Computed values

Na3LiBi2O6 [C2/m]; DFT-r2SCAN; per-atom electron population of the occupied Bi(6s) states 1.4; bismuth 6s band centre (filled states only, valence band top at zero) -9.44 eV; per-atom electron population of the occupied Bi(6p) states 1.3; bismuth 6p band centre (filled states only, valence band top at zero) -4.99 eV; per-atom electron population of the occupied O(2p) states 5.1; oxygen 2p band centre (filled states only, valence band top at zero) -3.28 eV
Pd2InSb [P-6m2, hexagonal]; DFT-r2SCAN; per-atom electron population of the occupied Pd(4d) states 9.3; mean energy of the filled palladium 4d states measured from the Fermi level -3.38 eV; per-atom electron population of the occupied In(5s) states 1.2; mean energy of the filled indium 5s states measured from the Fermi level -5.53 eV; per-atom electron population of the occupied In(5p) states 1.9; mean energy of the filled indium 5p states measured from the Fermi level -2.93 eV
La8Zn2Ge [C2/m, monoclinic]; DFT-r2SCAN; per-atom electron population of the occupied La(5d) states 2.4; mean energy of the filled lanthanum 5d states measured from the Fermi level -1.22 eV; per-atom electron population of the occupied La(4f) states 0.1; mean energy of the filled lanthanum 4f states measured from the Fermi level -0.82 eV; per-atom electron population of the occupied Zn(3d) states 9.9; mean energy of the filled zinc 3d states measured from the Fermi level -7.09 eV
Ca6Ir2In [Immm, orthorhombic]; DFT-r2SCAN; per-atom electron population of the occupied Ir(5d) states 8.7; mean energy of the filled iridium 5d states measured from the Fermi level -2.06 eV; per-atom electron population of the occupied In(5s) states 1.6; mean energy of the filled indium 5s states measured from the Fermi level -5.47 eV; per-atom electron population of the occupied In(5p) states 3.3; mean energy of the filled indium 5p states measured from the Fermi level -1.51 eV